Computed values

compound & symmetry & theory & CBM effective mass [m_e] \\
\hline
ScInAlN3 & Cm, monoclinic & GGA-PBEsol & 0.46 \\